Simulation summary

At the r2SCAN+rVV10 level, β-GaSe shows a r2SCAN Boltzmann-transport lattice thermal conductivity κl along the best-conducting direction at room temperature of 26.56 W/(m·K). According to r2SCAN+rVV10, SrCo2Ge2 (I4/mmm, #139) has a formation energy of -0.36 eV per atom. According to r2SCAN+rVV10, the (101) surface of SrPt2As2 (P21/c) has a surface formation energy of 0.93 J m-2. According to r²SCAN, the (100) surface plane of RbAg2AsS4 (I-42m, #121) has a surface formation energy of 0.18 J m-2. At the r2SCAN+U level, spinel CdFe2O4 (Fd-3m) shows a thermal-conductivity-weighted median phonon mean free path Λ50 at room temperature (Boltzmann transport, r2SCAN with Hubbard U) of 78.3 nm and a four-phonon contribution to the total scattering rate of heat-carrying phonons at room temperature (BTE, r2SCAN+U) of 5.6 %. At the r2SCAN+rVV10 level, La4Pt3Te (Cmcm, #63) shows a theoretical electronic band gap of 0.00 eV. According to r²SCAN, LuCu2O4 (I41/a, #88) has an atomic volume of 10.6 Å³ per atom. At the r2SCAN+rVV10, for one domain at 0 K level, ordered MgTe0.8S0.2 (I-4m2, #119) shows a magnitude of the longitudinal piezoelectric coefficient d33 along c of 0.0 pC/N.